{"formula": "C3Mo2V2", "sg": "No. 12", "xc": "r2SCAN meta-GGA", "formation energy [eV/atom]": -0.4}
{"formula": "CuMgMo2N3", "sg": "No. 10", "xc": "r2SCAN meta-GGA", "formation energy [eV/atom]": -0.7}
{"formula": "As2BaGe2", "sg": "No. 105", "xc": "G0W0@r2SCAN, before the exciton", "calculated band gap by G0W0, before the exciton [eV]": 0.83}
{"formula": "NiPd2O5", "sg": "Cmcm", "xc": "r2SCAN+U", "largest atomic moment [μB]": 1.61, "magnetisation [T]": 0.00, "size of the spin polarisation at Fermi level [%]": 0.00, "lead of parallel spins over the best other order [meV per magnetic atom]": -132}
{"formula": "O2Sb", "sg": "No. 2", "xc": "r2SCAN meta-GGA", "density [g/cm³]": 4.81, "energy above competing phases [meV/atom]": 76, "cohesive energy [eV/atom]": 4.16, "measured": "O2Sb (cervantite, Pna21): density 6.64 g/cm³ (synthetic); O2Sb (phase not stated): cohesive energy 4.1853 eV per atom (0 K)"}
{"formula": "LaMn2SnBi5", "sg": "P3m1", "xc": "r2SCAN+rVV10", "volume [Å³/atom]": 30}
{"formula": "FeNaO3", "sg": "No. 148", "xc": "the RPA on the volume (on r2SCAN's orbitals)", "volume by the RPA [Å³ per atom]": 11.08}
{"formula": "Cu5InO4", "sg": "No. 14", "xc": "r2SCAN meta-GGA", "magnetic moment [μB/atom]": 0.0}
{"formula": "YBiO", "sg": "I4/mmm", "xc": "r2SCAN+rVV10", "volume [Å³/atom]": 22}
{"formula": "AsMn3Po2", "sg": "No. 194", "xc": "r2SCAN meta-GGA", "remark": "the magnetic order is undecided", "magnetic moment [μB/atom]": 0.7}
{"formula": "AgCrVO4", "sg": "P4/nmm", "xc": "r2SCAN+U", "largest atomic moment [μB]": 2.19, "magnetisation [T]": 0.00, "lead of parallel spins over the best other order [meV per magnetic atom]": -44}
{"formula": "Cr6Ge6HfTi5", "sg": "No. 11", "case": "(011) face", "xc": "r2SCAN meta-GGA", "surface energy [J/m2]": 1.9}
{"formula": "Cr2O8Zn3", "sg": "No. 64", "xc": "r2SCAN+U", "largest atomic moment [μB]": 1.00, "magnetisation [T]": 0.16, "size of the spin polarisation at Fermi level [%]": 100, "lead of parallel spins over the best other order [meV per magnetic atom]": 13}
{"formula": "O6RhRu2", "sg": "No. 12", "xc": "r2SCAN meta-GGA", "volume [Å³/atom]": 10}
{"formula": "Co9LaSi4", "sg": "No. 140", "case": "(001) face", "xc": "DFT (PBEsol)", "surface energy [J/m2]": 2.5}
{"formula": "AlCuMn", "sg": "No. 74", "xc": "r2SCAN meta-GGA", "bulk modulus [GPa]": 110}
{"formula": "Au3LaNi2Sb4", "sg": "No. 8", "xc": "r2SCAN+rVV10", "volume [Å³/atom]": 21}
{"formula": "GaMg2N4W", "sg": "No. 2", "case": "no spin", "xc": "r2SCAN meta-GGA", "calculated least direct gap [eV]": 0.65}
{"formula": "H8HfSc3", "sg": "No. 221", "xc": "r2SCAN meta-GGA", "magnetic moment [μB/atom]": 0.0}
{"formula": "LiMnOs3", "sg": "No. 2", "xc": "r2SCAN meta-GGA", "magnetic moment [μB/atom]": 0.0}
{"formula": "1T'-TaTe2", "case": "no spin", "xc": "r2SCAN+rVV10", "density [g/cm³]": 9.04, "cohesive energy [eV/atom]": 4.88, "states at Fermi level [per eV per atom]": 0.342, "measured": "TaTe2 (C2/m): density 9.4 g/cm³"}
{"formula": "MgNb2N4", "sg": "Fd-3m", "case": "(111) surface", "xc": "r2SCAN meta-GGA", "surface energy [J/m2]": 1.6}
{"formula": "MnSi2", "sg": "No. 12", "xc": "r2SCAN meta-GGA", "density [g/cm³]": 5.21, "energy above competing phases [meV/atom]": 9, "cohesive energy [eV/atom]": 4.42, "measured": "MnSi2 (phase not stated): density 5.24 g/cm³ (286 K)"}
{"formula": "Co3SnSi", "sg": "R-3m", "xc": "r2SCAN meta-GGA", "volume [Å³/atom]": 14}